According to r2SCAN+rVV10, a (10-10)-oriented Cs2Au surface (P63/mmc) has a surface formation energy of 0.06 J/m2.
According to r²SCAN, LuRhO3 (Pnma) has a shear modulus G of 77 GPa and an elastic modulus (E) of 206 GPa.